| Compound | Symmetry | Case | Theory | Result |
|---|---|---|---|---|
| TaAl2 | P6222 | - | PET-OMat-S (machine-learned potential) | frequency of the lowest Γ-point optical mode (negative values denote imaginary frequencies) -76.64 1/cm |
| ordered NiGe0.125Si0.875 | Pm | - | GGA-PBE | frequency of the lowest Γ-point optical mode (negative values denote imaginary frequencies) 97.13 1/cm |
| B2 AuMg | Pm-3m | +3.6% uniaxial strain along [001] | revPBE | frequency of the lowest Γ-point optical mode (negative values denote imaginary frequencies) 177.0 1/cm |
| InAlPAs | P3m1 | +1% biaxial strain in the (0001) plane | SevenNet-0+D3(BJ) (machine-learned potential) | frequency of the lowest Γ-point optical mode (negative values denote imaginary frequencies) 64.41 1/cm |
| In4GaAl2P7 | R3m | - | SevenNet-0+D3(BJ) (machine-learned potential) | frequency of the lowest Γ-point optical mode (negative values denote imaginary frequencies) 30.42 1/cm |
| Si2GeSn | Pmm2 | +2% biaxial strain in the (001) plane | PET-MAD-S 1.6 (machine-learned potential) | frequency of the lowest Γ-point optical mode (negative values denote imaginary frequencies) 94.48 1/cm |
| LiPb2ReO6 | Fm-3m | - | GGA-PBEsol | frequency of the lowest Γ-point optical mode (negative values denote imaginary frequencies) -151.6 1/cm; average ε_∞ 7.416; direction-averaged n(0) 2.723; birefringence (n_e − n_o) 0.000 |
| ordered Mg0.5Cd0.5 | Fd-3m | constrained to the LiCd lattice | PET-OMat-S (machine-learned potential) | frequency of the lowest Γ-point optical mode (negative values denote imaginary frequencies) 116.1 1/cm |
| PAsO4 | Cmcm | - | SevenNet-0 (machine-learned potential) | frequency of the lowest Γ-point optical mode (negative values denote imaginary frequencies) -260.0 1/cm |
| TaSi | P63/mmc | at p = 4.5 GPa | DFT-LDA | frequency of the lowest Γ-point optical mode (negative values denote imaginary frequencies) 64.12 1/cm |
| ZnSnO3 | R32 | - | GGA-PBEsol | frequency of the lowest Γ-point optical mode (negative values denote imaginary frequencies) 95.06 1/cm |
| MgZnO2 | Pmc21 | +3% uniaxial strain along [100] | GGA-PBEsol | frequency of the lowest Γ-point optical mode (negative values denote imaginary frequencies) 101.2 1/cm; average ε_∞ 3.793; direction-averaged n(0) 1.948 |